First-principles data

ErAs on GaP(001) by r²SCAN → interfacial energy per unit area (γ_int) 0.704 J m⁻²